Calculated properties

We ran HSE06 on Ba4PoTe3 [No. 221] and found that its formation energy is -1.99 eV/atom. We ran HSE06 on Y2CoSn3 [No. 8] and found that its formation energy is -0.46 eV/atom. When C3Si5 [No. 160] is calculated with LDA, the formation energy is 0.05 eV/atom. When La2MnO4 [No. 139] is calculated with PBEsol (remark: not the ground state), the formation energy is -2.85 eV/atom.